First-principles data

| compound | space group | case | method | mobility of electrons at 600 K by AMSET [cm²/(V s)] | mobility of electrons at 600 K by AMSET along the second-best axis [cm²/(V s)] | share of polar phonons in the pure crystal's scattering of electrons at 600 K [%] | rate at which polar phonons scatter electrons in the pure crystal at 600 K [per ps] | mobility with 10¹⁹ electrons per cm³ at 600 K by AMSET [cm²/(V s)] | conductivity with 10¹⁹ electrons per cm³ at 600 K by AMSET [S/cm] |
|---|---|---|---|---|---|---|---|---|---|
| Tl2GaAlTe4 | I-42m | temperature: 600, bands: hse06, carriers: electrons, doping: 19 | AMSET without the carriers' screening of phonons (r²SCAN's bands fitted to HSE06's, with spin-orbit coupling) | 13 | 12 | 96 | 254.0 | 13 | 20 |